Simulation summary

YSc2InN4 (space group I4/mmm) by r2SCAN+D3(BJ) => E_f -1.6 eV atom⁻¹
Cd4S3Se (space group P3m1), at 8 GPa by DFT-PBE (remark: without LO-TO splitting) => top zone-centre optical mode 326 cm^-1
MgCdAlGa3O8 (space group No. 160) by DFT (LDA) (remark: doubtful) => harmonic mean of the directional hole effective masses 1.135 m_0
BaFe2ZrO6 (space group No. 123) by rigid-ion Morse (force field) => elastic modulus C11 221.3 GPa, elastic modulus C12 191.3 GPa, elastic modulus C13 98.00 GPa, elastic modulus C33 312.3 GPa, elastic modulus C44 -163.2 GPa